ωB97M-V//ωB97X-D3(BJ) predicts that the intermediate complex on the reactant side of the transition state for the gas-phase insertion WCl₅ + SiHCl → W(SiHCl₂)Cl₄ (doublet) (remark: not checked against measurements; strong spin-orbit coupling is left out) has an enthalpy at 298 K relative to the separated reactants of -109.9 kJ/mol.
PW6B95-D3(BJ)//ωB97X-D3(BJ) gives the reactant-side complex in the gas-phase protolytic ligand exchange Ti(CH₃)Cl₃ + (CH₃)₃CNH₂ → Ti((CH₃)₃CNH)Cl₃ + CH₄ (singlet) (remark: not checked against measurements) an enthalpy at 298 K relative to the separated reactants of -57.8 kJ/mol.
r²SCAN-D4//ωB97X-D3(BJ) predicts that an intermediate of the gas-phase oxidative addition Ru(dmbd)(CO)2 + PH3 → RuH(dmbd)(PH2)(CO)2 (singlet, with both the old and the new bonds; dmbd: 2,3-dimethylbutadiene) (remark: not checked against measurements) has an enthalpy at 298 K relative to the separated reactants of -75.5 kJ/mol.
r²SCAN-D4//ωB97X-D3(BJ) gives the product complex of the gas-phase ligand exchange Ru(Me-amd)2(CO)2 + SiH2I2 → Ru(Me-amd)I(CO)2 + SiH2IN(C(CH3)(NCH3))(CH3) (singlet; Me-amd: N,N'-dimethylacetamidinate) (remark: not checked against measurements) an enthalpy at 298 K relative to the separated reactants of -99.8 kJ/mol.
PW6B95-D3(BJ)//ωB97X-D3(BJ) predicts that the entrance-channel complex of the gas-phase AlF₃ + PH₃ → Al(PH₂)F₂ + HF protolysis (singlet) (remark: not checked against measurements) has an enthalpy at 298 K relative to the separated reactants of -84.0 kJ/mol.
PW6B95-D3(BJ)//ωB97X-D3(BJ) predicts that an intermediate of the gas-phase ligand exchange Ta(CH3O)5 + Al(CH3)3 → Ta(CH3O)4(CH3) + Al(CH3O)(CH3)2 (singlet, with both the old and the new bonds) (remark: not checked against measurements) has an enthalpy at 298 K relative to the separated reactants of -127.4 kJ/mol.
ωB97M-V//ωB97X-D3(BJ) gives the reactant complex of the gas-phase addition RuOF4 + N2H4 → Ru(NH2NH)(OH)F4 (singlet) (remark: not checked against measurements) an enthalpy at 298 K relative to the separated reactants of -109.8 kJ/mol.
PBE0-D3(BJ)//ωB97X-D3(BJ) gives the product complex (PC) for the ligand exchange RuHCl₃(g) + BH₃(g) → RuH₂Cl₂(g) + BH₂Cl(g) (singlet) (remark: not checked against measurements; a ground state's spin is unsure) an enthalpy at 298 K relative to the separated reactants of -148.5 kJ/mol.
PBE0-D3(BJ)//ωB97X-D3(BJ) gives the reactant complex of the gas-phase ligand exchange Cu(dmap)2 + Zn(C2H5)2 → Cu(C2H5)(dmap) + Zn(C2H5)(dmap) (doublet; dmap: 1-dimethylamino-2-propoxide) (remark: not checked against measurements) an enthalpy at 298 K relative to the separated reactants of -64.8 kJ/mol.
PBE0-D3(BJ)//ωB97X-D3(BJ) predicts that the product complex of the gas-phase reaction CoCp2 + Si(NH2)4 → Co(NH2)Cp + Si(NH2)3(cyclo[CHCHCHCHCH]) (doublet; second reactant: a molecular model of an amino group; surface modeled: silicon nitride) (remark: not checked against measurements) has an enthalpy at 298 K relative to the separated reactants of 85.0 kJ/mol.
PW6B95-D3(BJ)//ωB97X-D3(BJ) predicts that the gas-phase Rh(CH₂CHCH₂)(CO)₂···Ga(CH₃)₃ adduct formed prior to ligand exchange to Rh(CH₃)(CO)₂ and Ga(CH₂CHCH₂)(CH₃)₂ (singlet) (remark: not checked against measurements) has an enthalpy at 298 K relative to the separated reactants of -45.4 kJ/mol.
ωB97M-V//ωB97X-D3(BJ) predicts that the product complex (PC) for the ligand exchange CoCl₂(g) + SiH₂I₂(g) → CoClI(g) + SiH₂ClI(g) (quartet) (remark: not checked against measurements) has an enthalpy at 298 K relative to the separated reactants of -77.2 kJ/mol.
PBE0-D3(BJ)//ωB97X-D3(BJ) predicts that the product complex of the gas-phase ligand exchange Hf(N(CH3)2)4 + Al(CH3)2Cl → Hf(N(CH3)2)3Cl + Al(N(CH3)2)(CH3)2 (singlet) (remark: not checked against measurements) has an enthalpy at 298 K relative to the separated reactants of -208.1 kJ/mol.
PW6B95-D3(BJ)//ωB97X-D3(BJ) predicts that the product complex for the gas-phase protonolysis reaction NbH₃Cl₂ + H₂ → NbH₄Cl + HCl (singlet) (remark: not checked against measurements) has an enthalpy at 298 K relative to the separated reactants of 154.4 kJ/mol.
ωB97M-V//ωB97X-D3(BJ) gives the reactant complex of the gas-phase abstraction Hf(N(CH3)2)3Cp + OH → Hf(CH3NCH2)(N(CH3)2)2Cp + H2O (doublet) (remark: not checked against measurements) an enthalpy at 298 K relative to the separated reactants of -211.6 kJ/mol.
r²SCAN-D4//ωB97X-D3(BJ) gives the reactant complex of the gas-phase ligand exchange MoO2(acac)2 + SiH2I2 → MoO2(acac)I + SiH2IOC(CH3)(CHC(CH3)(O)) (singlet; acac: acetylacetonate) (remark: not checked against measurements) an enthalpy at 298 K relative to the separated reactants of -25.1 kJ/mol.
r²SCAN-D4//ωB97X-D3(BJ) predicts that the product complex of the gas-phase protolysis TaCp(CO)4 + PH3 → Ta(PH2)(CO)4 + CpH (singlet) (remark: not checked against measurements) has an enthalpy at 298 K relative to the separated reactants of 89.6 kJ/mol.
PBE0-D3(BJ)//ωB97X-D3(BJ) gives the reactant complex of the gas-phase reaction Ru(C2H5)Cp(CO)2 + SiCl(OSiH3)3 → Ru(C2H5)Cl(CO)2 + Si(OSiH3)3(cyclo[CHCHCHCHCH]) (singlet; second reactant: a molecular model of a chloride; surface modeled: silica) (remark: not checked against measurements) an enthalpy at 298 K relative to the separated reactants of -24.1 kJ/mol.
ωB97M-V//ωB97X-D3(BJ) predicts that the entrance-channel complex of the gas-phase Ti(CH₃)Cl₃ + H₂O₂ → Ti(OOH)Cl₃ + CH₄ protolysis (singlet) (remark: not checked against measurements) has an enthalpy at 298 K relative to the separated reactants of -38.8 kJ/mol.
r²SCAN-D4//ωB97X-D3(BJ) gives the reactant complex of the gas-phase oxidative addition Ru(Me-amd)2(CO) + SiH2Cl2 → RuH(Me-amd)2(SiHCl2)(CO) (singlet; Me-amd: N,N'-dimethylacetamidinate) (remark: not checked against measurements) an enthalpy at 298 K relative to the separated reactants of -73.9 kJ/mol.
r²SCAN-D4//ωB97X-D3(BJ) predicts that the product complex of the gas-phase ligand exchange NbH2Cl3 + AlH3 → NbH3Cl2 + AlH2Cl (singlet) (remark: not checked against measurements) has an enthalpy at 298 K relative to the separated reactants of -141.6 kJ/mol.
r²SCAN-D4//ωB97X-D3(BJ) predicts that the reactant complex of the gas-phase protolysis Hf(N(CH3)2)3Cp + N2H4 → Hf(N(CH3)2)2(NH2NH)Cp + HN(CH3)2 (singlet) (remark: not checked against measurements) has an enthalpy at 298 K relative to the separated reactants of -39.6 kJ/mol.
r²SCAN-D4//ωB97X-D3(BJ) gives the gas-phase SiH₃OCH₃···BH₃ adduct formed prior to ligand exchange to SiH₄ and BH₂OCH₃ (singlet) (remark: not checked against measurements) an enthalpy at 298 K relative to the separated reactants of -73.8 kJ/mol.
r²SCAN-D4//ωB97X-D3(BJ) gives the product complex of the gas-phase ligand exchange Rh(CH2CHCH2)3 + Al(N(CH3)2)3 → Rh(CH2CHCH2)2(N(CH3)2) + Al(CH2CHCH2)(N(CH3)2)2 (singlet) (remark: not checked against measurements) an enthalpy at 298 K relative to the separated reactants of -69.6 kJ/mol.